| crystal | space group | theory | absorption cross section per unit volume of a small sphere in water from 400 to 700 nm [μm²/μm³] | absorption cross section per unit volume of a small sphere in water from 700 to 1350 nm [μm²/μm³] |
|---|---|---|---|---|
| intermetallic Sc4MoRu5 | P4/mmm, tetragonal | DFT (r2SCAN) | 12 | 5.2 |
| Nb6RuPt | Pm-3 | DFT (r2SCAN) | 9.4 | 2.7 |
| intermetallic Ca3LaZn4 | P4/mmm, tetragonal | DFT (r2SCAN) | 29 | 6.7 |
| strontium rhodium carbide SrRhC2 | P4_1, tetragonal | DFT (r2SCAN) | 16 | 9.9 |
| intermetallic Sr2Ag3InAl4 | P-4m2, tetragonal | DFT (r2SCAN) | 23 | 5.9 |
| intermetallic Ca4LaZn5 | P4/mmm, tetragonal | DFT (r2SCAN) | 30 | 6.1 |
| intermetallic Sc5HfGa6 | Immm, orthorhombic | DFT (r2SCAN) | 13 | 3.7 |
| intermetallic Ca2Rh2Bi | C2/c, monoclinic | DFT (r2SCAN) | 19 | 5.1 |